Simulation summary

perovskite BiInO3 in Pna21, (100) facet, d_slab = 11.9 Å by r²SCAN+rVV10 => conduction band minimum below the vacuum level 3.39 eV
ScTiPd2 in P4/mmm, neutral Ti-on-Sc antisite, 32-atom cell, from the pure elements by DFT (PBEsol) => formation energy E_f 0.88 eV
RbEuAsS3 in P21/c, Na substituting for Rb, 1 in 4 by DFT (PBEsol) => unit cell dimension a 9.022 angstrom, b lattice parameter 8.020 angstrom, cell parameter along the c axis 8.613 angstrom, mean dopant–neighbour distance over the 12 closest atoms 3.481 angstrom, ΔV/V (per-atom volumes) -2.021 %
YZnGa2 in P4/mmm, Ca substituting for Y, 1 in 8 by r2SCAN meta-GGA => unit cell dimension a 4.233 angstrom, cell parameter along the c axis 4.200 angstrom, mean dopant–neighbour distance over the 12 closest atoms 2.981 angstrom, ΔV/V (per-atom volumes) 0.294 %
CaCuTeF in P4/nmm by SOGGA => conduction-band effective mass 0.22 m_e
PtAgBi2 in P-3m1 by PET-MAD-S 1.6 (machine-learned potential) => average volume per atom 24.6 A^3/atom
Hf3Ti9Ga4N2 in Fmmm by rMS-RPBEl => electronic density of states near the Fermi level (within about 0.4 eV) 0.977 states/eV per atom
MnNiSe2 in P-3m1, (10-10) facet, d_slab = 12.6 Å by DFT-LDA (remark: doubtful: it includes the strain energy of another functional's geometry) => γ_surf 0.56 J m-2
Ga2AlBN4 in P-42m, indium incorporated on the boron sublattice (In_B), 1 out of 4 by r2SCAN meta-GGA => substitution energy 1.18 eV
CaAu5 in P6/mmm, nickel incorporated on the gold sublattice (Ni_Au) (8-fold site), 1 out of 30 by HSE06 hybrid DFT (remark: doubtful: it includes the strain energy of another functional's geometry) => substitution energy 0.21 eV
TiSnS2Se2 in C2/m by r²SCAN+D3(BJ) => theoretical band gap E_g 0.00 eV
AlCu, slab model of the (010) surface, thickness ≈ 8 Å, indices referred to the ordered cell, Sn substituted for the outermost Al by HISS (remark: doubtful) => electron work function 4.20 eV
SrCa2Zn3 in P4/mmm, (101) facet, d_slab = 10.5 Å by HSE06 hybrid DFT => electron work function 2.89 eV
Ir7Rh in Fm-3m, platinum incorporated on the iridium sublattice (Pt_Ir) (next to 10 Ir and 2 Rh), 1 out of 28 by TM (remark: doubtful: it includes the strain energy of another functional's geometry) => substitution energy 0.11 eV
H2CuSeO5 in P-1, phosphorus incorporated on the oxygen sublattice (P_O) (site 5 of 5), 1 out of 20 by DFT (PBEsol) (remark: doubtful: the moment doesn't fit the electron count, so bands are partly filled on this k-mesh) => net spin magnetic moment per cell 3.667 Bohr magnetons, maximum spin magnetic moment on a single atom 0.629 Bohr magnetons
NdIr2Ge2 in P4/nmm by r2SCAN meta-GGA (remark: doubtful: the cell isn't fully relaxed) => formation enthalpy -0.79 eV per atom
RaPdO3 in P63mc, cobalt incorporated on the palladium sublattice (Co_Pd), 1 out of 6 by r2SCAN meta-GGA => unit cell dimension a 5.861 angstrom, cell parameter along the c axis 5.218 angstrom, mean dopant–neighbour distance over the 6 closest atoms 1.979 angstrom, ΔV/V (per-atom volumes) -2.103 %
Mn3Cu4Ge2 in P-62m by SevenNet-0 (machine-learned potential) => lowest zone-centre optic mode frequency (negative when imaginary) 67.17 1/cm
CaHfO3 in R-3, (11-20) facet, d_slab = 8.3 Å by HSE06 hybrid DFT => theoretical smallest direct gap 5.278 eV
TiNiCu2, (001) film, about 10 Å thick ({001} on the underlying tetragonal axes), with Ag for the outermost Cu by DFT (PBEsol) => average nearest-neighbor distance 2.565 angstrom, height difference Δz between the highest and lowest atoms 9.999 angstrom, shortest interatomic distance between a substituted site and the remainder of the film 2.835 angstrom
CsNaSe in P4/nmm, neutral hydrogen interstitial (H_i), 24-atom supercell, referenced to the pure elements by HSE06 hybrid DFT (remark: doubtful: it includes the strain energy of another functional's geometry) => formation energy E_f 1.82 eV
Fe2AlSi in P4/mmm by DFT (PBEsol) => formation enthalpy -0.56 eV per atom
Sr2AsCl in R-3m, (10-10) facet, d_slab = 7.7 Å by r2SCAN meta-GGA => electron work function 3.10 eV
Ba2Ag3In4Ga in P-4m2 by HSE06 hybrid DFT => electronic density of states near the Fermi level (within about 0.4 eV) 0.468 states/eV per atom
InGaAsSb in P2221, (110) facet, d_slab = 17.3 Å by r2SCAN meta-GGA => ionization potential (IP) 4.83 eV
TaIrZn2 in F-43m, Al substituting for Zn (next to 4 Ir and 4 Zn), 1 in 16 by MACE-MPA-0 (machine-learned potential) => substitution energy -0.93 eV
LaCoSb2 in P4/nmm by HSE03 => electronic density of states near the Fermi level (within about 0.2 eV) 0.312 states/eV per atom, spin polarisation near the Fermi level -4.79 %, maximum spin magnetic moment on a single atom 1.896 Bohr magnetons
TaCuGe2 in P4/nmm, neutral Ge-on-Cu antisite, 32-atom cell by r²SCAN+SOC => electronic density of states near the Fermi level (within about 0.4 eV) 0.322 states/eV per atom
Pt5Pd3 in P4/mmm, (110) facet, d_slab = 5.9 Å by HSE06 hybrid DFT (remark: doubtful: it includes the strain energy of another functional's geometry) => γ_surf 1.82 J m-2
BaLaCuS2Se in Cmcm, P substituting for Se, 1 in 6 by MS1 => net spin magnetic moment per cell 1 Bohr magnetons, maximum spin magnetic moment on a single atom 0.170 Bohr magnetons
Mn2FeGe, (110) film, about 8 Å thick, with Re for the outermost Mn by r2SCAN meta-GGA (remark: doubtful) => electron work function 4.79 eV
Hg3ZnSeTe3 in R3m, antimony incorporated on the tellurium sublattice (Sb_Te) (next to 4 Hg), 1 out of 12 by DFT (PBEsol) (remark: doubtful: the moment doesn't fit the electron count, so bands are partly filled on this k-mesh) => net spin magnetic moment per cell 0.606 Bohr magnetons, maximum spin magnetic moment on a single atom 0.076 Bohr magnetons